First-principles data

ωB97M-V//r²SCAN+rVV10 run on bulk solid phase of ScF3 (Pm-3m), etch reaction ScF3(s) + iPrOH(g) → ScF2(OiPr)(g) + HF(g) (remark: only r2SCAN+rVV10 has a lab check's verdict) finished: energy change of the overall reaction per etched atom = 4.26 eV
r²SCAN on r²SCAN+rVV10 geometries run on Sn dopant on the Zn sublattice at the (21-30)-plane 180° domain wall in wurtzite ZnO, IDB* wall with one kink per 2.5 unit cells, moving by kink propagation, q = +2, wall area per defect 89 Å² (remark: not checked against measurements; uncorrected for its images' field, which can attract the wall) finished: domain-wall step barrier through the defect, easier direction = 0.138 eV, domain-wall step barrier through the defect, harder direction = 0.142 eV, ΔE_barrier for the DW to pass the defect, overall, easier direction = 0.780 eV, overall activation energy for the domain wall to cross the defect, harder direction = 0.791 eV
r2SCAN run on wurtzite GaN, B_{Ga}-Ga_{i} associate, charge 0, Cs symmetry, local vibrational mode: the 3rd highest of 4, in a phonon gap finished: fractional contribution to the kinetic energy of the mode from one nitrogen atom located 1.32 Å from the defect boron = 0.41, kinetic energy distribution (KED) fraction for the B atom in the defect = 0.27, kinetic energy fraction of the mode localized on a Ga neighbor at 1.99 Å from the defect B = 0.08, kinetic energy fraction of the mode localized on a Ga neighbor at 2.01 Å from the defect B = 0.06, fractional contribution to the mode kinetic energy from a Ga atom in the neighbourhood of the defect = 0.06, polar angle θ of the displacement relative to c (defect B) = 53 °
binary-encounter-Bethe (BEB) theory on G0W0 levels//ωB97X-D3(BJ) run on gaseous BeMe2, name: dimethylberyllium (remark: not checked against measurements) finished: σ_ion (total, electron impact, 12 eV) = 0.178 Å², σ_ion (total, electron impact, 15 eV) = 1.15 Å², σ_ion (total, electron impact, 20 eV) = 3.31 Å², σ_ion (total, electron impact, 30 eV) = 6.19 Å², σ_ion (total, electron impact, 50 eV) = 8.28 Å², σ_ion (total, electron impact, 70 eV) = 8.58 Å²
r2SCAN run on hafnium zirconium oxide (HfZrO4) (Pc, No. 7), Y_{Zr}-Y_{Zr} associate, polar orthorhombic phase, Hf and Zr in alternate (001) planes, charge 0, atom: Y with 8 O at 2.16 to 3.05 Å, part of the defect finished: ground-state Bader charge of Y = 2.24 e
PBEsol run on polar orthorhombic Hf0.75Zr0.25O2 (space group 29) with a cation-site Si fraction of 6.25%, fully relaxed at zero stress, one Hf23Zr7Si2O64 special quasirandom structure, uniform switching path that exchanges the polar and spacer layers (remark: the same calculation in r2SCAN+rVV10 missed its lab check; real films switch at far lower fields) finished: intrinsic coercive field from max. dE/dP along the path, forward switching = 9.0 MV/cm, intrinsic coercive field from max. dE/dP along the path, backward switching = 8.9 MV/cm
PBEsol on HSE06 geometries run on amorphous HfO2 film on amorphous In3GaZn2O8, O vacancy (charge 0; 0.7 Å into the amorphous In3GaZn2O8 from the interface; nearest its centre are In at 1.6 Å, In at 2.2 Å and In at 2.4 Å) in a stack (remark: atoms' shifts narrowly missed their lab check; one small model of the interface) finished: defect-induced initial-state O 1s binding-energy shift for one atom 2.8 Å from the defect center (lower-valued of 2 site types at that distance) = 0.08 eV, change in O 1s binding energy on introducing the defect (initial-state model, single atom, higher in value of 2 kinds of site 2.8 Å from the defect centre) = 0.20 eV, change in initial-state O 1s binding energy caused by the defect at one atom 3.0 Å from its centre = 0.20 eV, change in initial-state O 1s binding energy caused by the defect at one atom 3.1 Å from its centre = 0.00 eV, defect-induced initial-state O 1s binding-energy shift for one atom 3.2 Å from the defect center (lower-valued of 2 site types at that distance) = -0.03 eV, defect-induced initial-state O 1s binding-energy shift averaged over 2 atoms 3.2 Å from the defect center (higher-valued of 2 site types at that distance) = 0.13 eV
HISS run on O-vacancy–H complex near the SiO2/Si0.75Ge0.25(001) interface (Si0.75Ge0.25 strained to Si), 0.4 Å into the a-SiO2 from interface 1 (remark: one site in one model; its depth differs with its charge; the same calculation in HSE06 missed its lab check) finished: Fermi level position above the Si0.75Ge0.25 VBM where the stable charge state changes between +1 and 0 = 0.49 eV
r²SCAN ΔSCF on r²SCAN+rVV10 geometries run on hydroxylated (0001) surface of hexagonal La2O3 with 10.0 OH groups per nm², surface O atom (bonded to H and 2 La, and to Zr of the adsorbate; level with the adsorbate-free surface's top heavy atom; one of 2 alike) beside the adsorbed product of the step O-Zr(C5H5)(NMe2)2* + H2O → O-Zr(C5H5)(NMe2)(OH)* + HNMe2 (earlier: ZrCp(NMe2)3 binds at O-H and loses NMe2 as HNMe2), 0.83 nm⁻² coverage (remark: its lab check passed, but had no case like this; one of several forms of this termination; the surface is metastable, as it has a lower form; the substrate's O line converged slowly; the product may have lower forms) finished: initial-state O 1s chemical shift referenced to the substrate signal = 1.14 eV
harmonic transition-state theory on RPBE//rev-vdW-DF2 run on HCOOH* dissociating to COOH* + H* on Ru(0001) at 3.1 Me-amd/nm², 1.59 nm² cell, Me-amd: N,N'-dimethylacetamidinate finished: log10(k_rev/s⁻¹) at 300 °C, per site at unit coverages = 2.9
binary-encounter-Bethe (BEB) theory on G0W0 levels//ωB97X-D3(BJ) run on gaseous Y(OMe), name: methoxoyttrium (remark: not checked against measurements) finished: electron-impact ionization rate constant (Maxwellian EEDF, Te = 2 eV) = 3.9e-15 m³/s, electron-impact ionization rate constant (Maxwellian EEDF, Te = 3 eV) = 1.4e-14 m³/s, electron-impact ionization rate constant (Maxwellian EEDF, Te = 5 eV) = 4.5e-14 m³/s, electron-impact ionization rate constant (Maxwellian EEDF, Te = 10 eV) = 1.3e-13 m³/s
r2SCAN run on RhAl (CsCl prototype), Σ5 (310)[001] symmetric tilt GB, Ag on Rh site, Rh substitutional site, 2.1 Å off the boundary plane, 1 solute/0.84 nm² (remark: not checked against measurements) finished: solute segregation energy, referenced to a substitutional site in bulk RhAl (negative values favour segregation) = -0.77 eV
r²SCAN ΔSCF on r²SCAN+rVV10 geometries run on TiN(111) with NH adsorbed at 100% of the lattice positions that the next N atoms would occupy, surface N atom (bonded to H and 3 Ti, and to Hf of the adsorbate; donating an H bond to Br; 0.1 Å above the adsorbate-free surface's top heavy atom; one of 3 alike) beside intact adsorbed HfBr4, 1.08 nm⁻² coverage (remark: its lab check passed, but had no case like this; an idealized termination) finished: N 1s BE (vs. EF, one-point calibration to experiment) = 396.81 eV, XPS chemical shift of N 1s from the substrate component = -0.41 eV, initial-state N 1s chemical shift referenced to the substrate signal = -0.86 eV, final-state (screening) contribution to the N 1s binding energy shift from the substrate line = 0.45 eV
r²SCAN molecular dynamics run on initially bare Al(110), then modified (added Br: 4.4 per nm²), recoil ejection of Br from the surface, kick along the outward normal to the Br atom, which has 1 Br-Al bond to the surface and is outermost, 0.90 nm² cell at 0 K, one trajectory after a recoil of 3.873 eV, the departing fragment being the kicked atoms with any ligands that hung on them, less any that have broken away finished: F_max, restoring force on the departing fragment = 2.02 eV/Å, elevation gain of the outgoing fragment where the pull-back force peaks = 2.07 Å
r²SCAN+rVV10 run on SrF2(111), reaction Sr* + 2 F* + HI(g) → Sr vacancy + SrFI(g) + HF(g) at a top Sr atom (originally bonded to 7 F), 1.29 nm² cell (remark: this method missed its lab check on which materials etch) finished: energy change of the overall reaction per etched atom = 6.32 eV
LAK on r²SCAN geometries run on a-InGaZnO (In:Ga:Zn = 1:2:1), O atom (bonded to 2 Ga and 1 Zn; to 2 Ga and 2 Zn without the defect; 2.07 Å from the defect) at an O vacancy (charge +2; the missing O was bonded to 2 Ga and 1 Zn; nearest metals Zn at 2.1 Å, Ga at 2.3 Å, Ga at 2.9 Å, Ga at 3.0 Å and Zn at 3.7 Å) (remark: such values missed their lab check; a learned potential made the glass) finished: ¹⁷O quadrupole coupling constant (C_Q) = 5.58 MHz
r2SCAN run on HfSiO4 (I41/amd), La on Hf's site, net spin 1 μB at charge 0 and 0 μB at charge -1 (remark: less sure for a partly filled level) finished: ΔQ (0/-1) = 0.54 amu^½ Å, largest atomic displacement between the 0 and -1 charge states = 0.01 Å
HSE06 ΔSCF on r²SCAN+rVV10 geometries run on bare β-Ga2O3 (010) surface, surface O atom (bonded to 2 Ga, and to Al of the adsorbate; 0.4 Å above the adsorbate-free surface's top heavy atom) beside reacted AlMe2Cl (split into CH3AlCl (on Ga and O) and CH3 (on Ga)), 0.73 nm⁻² coverage (remark: its lab check passed, but had no case like this; the surface is metastable, as it has a lower form; other products may be lower) finished: O 1s binding energy (referenced to the vacuum level of the adsorbate-free surface, calibrated to one measured line) = 537.79 eV, XPS chemical shift of O 1s from the substrate component = 1.50 eV
optB88-vdW//rev-vdW-DF2 run on reaction Rh(Me-amd)(CO)2* → Rh(CO)2* + Me-amd* on Rh(111) precovered with 5.7 NH per nm², 1.57 nm² cell, Me-amd: N,N'-dimethylacetamidinate (remark: the same calculation in rev-vdW-DF2 missed its lab check on clean surfaces' barriers; the barrier may be too high, as the path starts above the reactants' lowest state) finished: intrinsic activation energy of the surface step, from the adsorbed reactant = 0.46 eV, saddle-point energy with respect to the gaseous reactant = -1.94 eV
r²SCAN+rVV10 run on wurtzite ZnO with 4.17% Li on the cation sublattice compensated by V_O on 2.08% of O sites, no applied stress, one SQS realization with cell contents Zn46Li2O47, uniformly poled (one domain) (remark: not checked against measurements) finished: elastic modulus C11 = 194 GPa, elastic modulus C12 = 123 GPa, elastic modulus C13 = 108 GPa, elastic modulus C33 = 201 GPa, elastic modulus C44 = 34 GPa
r²SCAN+rVV10 run on Mo(110) with a terrace F coverage of 8.0 nm⁻², etch step *MoF5 + *F → MoF6(g) (the Mo is an adatom, and takes F from the terrace), A = 1.12 nm² per surface cell (remark: not checked against measurements; a higher saddle may lie on the way; a lower path may exist; the saddle may be that of another motion) finished: ΔE‡ = 1.22 eV, highest overall barrier between any state and a later state, with the desorption step counted = 4.75 eV
rev-vdW-DF2 with HSE06 band edges run on Al7BN8 (Cm), P on N's site, an ordered alloy, on the 2a site with 1 B + 3 Al neighbours at a mean 1.83 Å, with the pure elements as reservoirs (remark: not checked against measurements) finished: formation energy ΔEf with the Fermi level at the center of the bandgap = 4.17 eV, most stable charge state with the Fermi level at midgap = 0.00 e
HSE06-D3(BJ)//r²SCAN+rVV10 run on amorphous SiO2 with 4.1 OH per nm², reaction O-H* + O-Zr(NEt2)3* → (O)2Zr(NEt2)2* + HNEt2 (later ligand exchange; following O-H* + Zr(NEt2)4 → O-Zr(NEt2)3* + HNEt2; the grafted Zr is bonded to one O of the surface), 1.45 nm² cell (remark: r2SCAN+rVV10 missed its lab check on barriers; may be largely strain; one patch of a glass that a learned potential made) finished: barrier height ΔE‡ = 0.12 eV, reverse barrier from the adsorbed products = 0.62 eV, overall barrier height including desorption, max(Ej − Ei) over all states i and later states j = 0.42 eV
r2SCAN run on titanium silicide (TiSi2) (Fddd, No. 70), isolated 0.62 nm thick (010) slab, a < b < c, 9 atomic layers thick, both surfaces Si-terminated and cut 0.72 Å above the next Ti layer, ordered O adlayer of 4.9 atoms/nm² on the top surface, transport along [100] at 300 K (remark: not checked against measurements; very sensitive to the Fermi level) finished: width-normalized ballistic conductance = 1.51 G₀/nm, area-specific ballistic conductance G_bal/A = 0.190 ×10¹⁵ S/m², conductance per unit cross section relative to bulk in the ballistic limit = 0.283, σ/σ_bulk (same constant τ) = 0.111, ballistic conductance normalised by that of the bare film for the same transport direction = 0.376